{"formula": "Cu3 Li1 Ni3 Sn1", "sg": "Amm2, #38", "xc": "DFT (PBEsol)", "DOS within ~0.2 eV of E_F [states/eV per atom]": 0.493}